DFT results

Na3RuH7 (space group No. 136)
functional: HSE06
net moment: 0.00 μB/atom

dipotassium disulfide (space group No. 189)
functional: r2SCAN+rVV10
net moment: 0.00 μB/atom

Sr6SnO8 (space group Fm-3m)
functional: r²SCAN
net moment: 0.00 μB/atom

Cu2FeF9 (space group P-3m1)
functional: r2SCAN+U
net moment: 0.00 μB/atom

zircon-type ScVO4 (space group I41/amd)
functional: r²SCAN
net moment: 0.00 μB/atom

Li3CaGa2 (space group No. 63)
functional: PBEsol
net moment: 0.00 μB/atom

2H-molybdenum(IV) selenide
functional: r2SCAN+rVV10
net moment: 0.00 μB/atom

Rb2TcBr6 (space group No. 225)
functional: r2SCAN+rVV10
net moment: 0.00 μB/atom

Nd3Cu4Sn4 (space group No. 71)
functional: r2SCAN+rVV10
remark: 4f moments left out
net moment: 0.00 μB/atom

ordered ZnSe0.25S0.75 (space group No. 160)
functional: r2SCAN+rVV10
net moment: 0.00 μB/atom

Li2HgPb (space group No. 216)
functional: r2SCAN+rVV10
net moment: 0.00 μB/atom

Ba2Sc2O5 (space group No. 46)
functional: PBE0
net moment: 0.00 μB/atom